| crystal | theory | electronic density of states near the Fermi level (within about 0.2 eV) [states/eV per atom] |
|---|---|---|
| hcp cadmium | r²SCAN | 0.265 |